| crystal | symmetry | method | bulk modulus B$_{0}$ [GPa] |
|---|---|---|---|
| Ga$_{3}$P$_{2}$Sb | P3m1 | DFT (PBEsol) | 69 |